* amorphous Ga-Zn oxide (Ga:Zn = 5:1), Ga atom (neighbours O at 1.82, 1.86 and 1.88 Å; H at 1.55 Å; nearest metal Ga at 3.14 Å; 1.55 Å from the defect) at an O vacancy holding one H (charge +1; as H on metal; the missing O was bonded to 3 Ga; nearest metals Ga at 1.8 Å, Ga at 2.3 Å, Ga at 3.1 Å, Zn at 3.1 Å and Ga at 3.5 Å): r²SCAN (remark: such values missed their lab check; a learned potential made the glass) quadrupole coupling C_Q of ⁷¹Ga -24.4 MHz, field-gradient asymmetry η 0.18
* SiH4/CO-covered δ-Ni2Si(100) (b < a < c, Ni-terminated, 5.7 CO/nm²), 1.05 nm² surface supercell: r²SCAN+rVV10//rev-vdW-DF2 (remark: the same calculation in rev-vdW-DF2 missed its lab check on clean surfaces; the layer rearranges into a higher form than its reference, and a lower one may exist; it may split as it lands) adsorption energy (negative if bound) -1.56 eV, change in adsorption energy from the clean surface (positive if weaker) 0.45 eV
* a Si dangling bond (backed by two Si and one Ge) near the interface of SiO2 on Si0.5Ge0.5(001) strained to Si, 0.8 Å into the Si0.5Ge0.5 from interface 2, total charge 0, reaction: Si-H + H2O → Si-OH + H2: HISS (remark: one path at one site in one model; not checked against measurements) energy of the initial state relative to the neutral passivated site alone and H2O in the gas 0.38 eV, energy of the transition state relative to the neutral passivated site alone and H2O in the gas 1.82 eV, energy of the final state relative to the neutral passivated site alone and H2O in the gas 0.28 eV
* tetragonal NbAs in I4_1md, free-standing (001) slab, 2.95 nm thick,, asymmetric slab of 20 atomic layers, ordered N adlayer (8.3 atoms/nm²) on the Nb-terminated top surface, 300 K, transport along the lower-conductivity in-plane <100> direction: r²SCAN (remark: not checked against measurements) ballistic conductance per width 7.12 G₀/nm, ballistic conductance per cross-sectional area 0.187 ×10¹⁵ S/m², ratio to the bulk's ballistic conductance per area 3.71, ratio to the bulk's conductivity (at the same constant relaxation time) 2.95
* free-standing (100) slab of tetragonal (P42/nmc) Hf0.5Zr0.5O2 with 8 cation layers, indices defined for lattice constants 3.6, 3.6, 5.2 Å, hafnium and zirconium occupying alternate planes, double-sided adsorption with 3 HCl per side in a 37 Å² cell: r²SCAN on r²SCAN+rVV10 geometries (remark: not checked against measurements) surface energy (mean of both faces, relative to the crystal and free HCl at 0 K) -0.34 J/m², energy relative to the bulk monoclinic (P21/c) phase and free HCl at 0 K 15.9 meV per cation, energy of the crystal that it was cut from relative to the bulk monoclinic (P21/c) phase 113.7 meV per cation
* cubic InAl3As4 in P-43m, N substitutional on As, ordered phase of the alloy: r²SCAN Bader charge of the N atom (defect charge 0) -2.26 e, Bader charge of the N atom (defect charge -2) -2.37 e
* amorphous HfO2 on amorphous Al2O3, Hf atom (bonded to 1 H at 1.90 Å and 5 O at 2.04 to 2.16 Å; bonded to the added H; 1.5 Å into the amorphous HfO2 from the interface) at an O vacancy with added H (charge +1; 0.5 Å into the amorphous HfO2 from the interface) in a stack: PBEsol ΔSCF on HSE06 geometries (remark: atoms' shifts narrowly missed their lab check; one small model of the interface; includes a wider rearrangement of the stack; atoms move off their sites; the frozen core made Hf's shifts 21% too large in test molecules) core-level Hf 4f binding-energy shift (relative to the mean line inside the amorphous HfO2 without the defect) 0.05 eV, initial-state part of the Hf 4f shift (relative to the mean line inside the amorphous HfO2 without the defect) 0.02 eV, final-state (screening) part of the Hf 4f shift (relative to the mean line inside the amorphous HfO2 without the defect) 0.03 eV
* amorphous WO3, reaction W-O + HBr → W-Br + H-O of one molecule with one W-O bond, at one 1.69 Å bond picked as typical, with the attacked W bonded to 5 O, and the leaving O to 1 W, in the product: r²SCAN+rVV10 (remark: a learned potential made the glass; its cells are open ones, with large voids; the attacked bond doesn't fully break) Bader charge of the attacked W 2.97 e, Bader charge of the leaving O -1.16 e, Bader charge of the molecule's Br -0.38 e, Bader charge of the transferred H 0.70 e
* Re(0001) with a terrace Br density of 3.8 per nm², etch step *ReBr3 + *Br → ReBr4(g) (the Re is an adatom, and takes Br from the terrace), surface unit cell of 1.05 nm²: RPBE//r²SCAN+rVV10 (remark: not checked against measurements; a structure isn't fully relaxed; other bonds change too; the saddle covers only part of the step) reverse barrier (from an intermediate) 0.77 eV
* rutile (TiO2), vanadium substitutional on Ti, charge 0, spin 1/2, about C2v symmetry, nucleus: Ti with 6 O at 1.94 to 1.98 Å, 3.58 Å from the atom with the most spin, mean of 4 alike: HSE (remark: hardly checked against measurements for such a metal; its structure isn't quite that of the measured centre) principal ⁴⁷Ti hyperfine value (smallest in size) -1.80 MHz, principal ⁴⁷Ti hyperfine value (middle in size) -1.82 MHz, principal ⁴⁷Ti hyperfine value (largest in size) -2.69 MHz, core-polarization part of the isotropic ⁴⁷Ti hyperfine coupling 0.36 MHz
* AlN, Y substitutional on Al adjacent to a B substitutional on Al, charge +1, spin 1/2, about Cs symmetry, nucleus: N with 3 Al at 1.91 to 1.94 Å and 1 Y at 2.96 Å, with the most spin: DD-PBE0 on HSE06 geometries isotropic ¹⁴N hyperfine coupling a 24.7 MHz, axial ¹⁴N hyperfine coupling b (A∥ = a + 2b) 36.8 MHz, quadrupole coupling eQVzz/h of ¹⁴N 5.57 MHz, net spin on the atom (in its Voronoi cell) 0.813 electrons
* (2×1)-reconstructed Si(100) surface with each dimer capped by one OH and one H and all OH on the same side of the row, band of the symmetric Mo-O stretch of O bonded to Mo and Si (mixed with the Si-O stretch of O bonded to Mo and Si; one mode per cell) at the reacting site after the step O-H* + O-MoO2Cl* → (O)2MoO2* + HCl (earlier: MoO2Cl2 binds at O-H and loses Cl as HCl), 1.2 nm² supercell: GGA-PBEsol (remark: not checked against measurements; the product may have lower forms; rough, from few k-points) infrared intensity (per cell, summed over both in-plane directions) 32 km/mol